DFT results

formula, symmetry, functional, result, experiment
Na₂Fe(AsO₄)(CO₃), P2₁/m, r²SCAN+U, electron occupation of the 3d subshell per iron atom 5.6; mean energy of the filled iron 3d states measured from the valence band edge -5.93 eV; electron occupation of the 2p subshell per carbon atom 1.4; mean energy of the filled carbon 2p states measured from the valence band edge -5.76 eV; electron occupation of the 4s subshell per arsenic atom 0.5; mean energy of the filled arsenic 4s states measured from the valence band edge -9.14 eV, -
CoPt₂, Cm, r2SCAN meta-GGA, minimum Co–Pt interatomic distance 2.55 Å, -
C₈H₅ClO₃, P2₁/c, HSE06 hybrid DFT, calculated smallest direct gap 3.25 eV; calculated E_gap with SO coupling 3.25 eV, -
Na4Yb2GeP4, Cc, r2SCAN meta-GGA, average partial charge on sodium by Bader partitioning 0.81 e; average partial charge on ytterbium by Bader partitioning 1.43 e; average partial charge on germanium by Bader partitioning 0.53 e; average partial charge on phosphorus by Bader partitioning -1.66 e, -
BiIrTe, P2₁/c, r²SCAN+rVV10, electron occupation of the 5s subshell per tellurium atom 1.8; centre of gravity of the occupied Te 5s states with respect to the Fermi energy -12.39 eV; electron occupation of the 5p subshell per tellurium atom 4.1; centre of gravity of the occupied Te 5p states with respect to the Fermi energy -4.25 eV, -
Sr₂Mn₂O₄Te, Pnma, r2SCAN meta-GGA, "band-gap shift per unit pressure -3.7 meV/GPa; calculated ∂Eg/∂(ln V) 0.26 eV; calculated slope of the minimum direct gap vs. ln(V/V0) 0.26 eV; normalized volume derivative of the magnetic moment, (V/M)(dM/dV) 0.19; bulk modulus (K) 71.9 GPa", -
Na2Pr4O2Cl9, P21/m, r2SCAN meta-GGA, O quadrupolar coupling constant CQ (absolute value) 0.358 MHz; highest nuclear quadrupole resonance frequency of oxygen 0.100 MHz, -
arcanite (K₂SO₄), -, r²SCAN shifted to the HSE06 gap, "refractive index n along [100] at λ = 589 nm 1.56; refractive index along the b axis at 589 nm 1.55; n (E ∥ c, λ = 589 nm) 1.55", "refractive index 1.4947 (arcanite, at 589 nm)"
Hf4NbAl3, P4/mmm, r2SCAN meta-GGA, density of states at the Fermi level 0.27 per eV per atom, -
Al2Se3, I41md, r²SCAN+rVV10, formation energy -0.97 eV atom⁻¹, "Al2Se3 (phase not stated): formation enthalpy -135 kcal/mol, or -1.17 eV/atom (298 K)"
Ag₃AsS₄, P4̄3n, r²SCAN + SOC, valence-band split-off energy 0.003 eV; spin splitting ΔEVB 0.00 meV; SOC-induced conduction-band spin splitting 0.00 meV, -
tavorite LiNi(SO₄)F, -, HSE06 hybrid DFT, calculated bandgap energy 5.87 eV, -
CaSc₂Ga₉, P4/mmm, r2SCAN meta-GGA, real part of the dielectric function at 633 nm -19; imaginary dielectric function ε2(633 nm) 35, -
CaCuV₂O₇, P2/c, r2SCAN meta-GGA, minimum V–O interatomic distance 1.63 Å; minimum Cu–O interatomic distance 1.91 Å; minimum Ca–O interatomic distance 2.28 Å, -
Ba₈As₅Te, I4̄, r²SCAN+rVV10, formation energy -1.47 eV atom⁻¹, -
C4H12N18O4Zn, P21/c, r²SCAN+rVV10, energy above the convex hull 217 meV/atom; atomization energy per atom 4.29 eV atom⁻¹; D_calc 2.10 g/cc, -